Simulation summary

According to DFT (r2SCAN), NiAl (CsCl prototype), Σ3 (111)[1-10] symmetric tilt grain boundary, Si on Ni site (substituting for Ni 1.2 Å from the boundary plane, one solute atom per 0.57 nm²) (remark: not checked against measurements) has a segregation energy E_seg (zero: solute substituting in bulk NiAl, negative: bound) of -1.30 eV.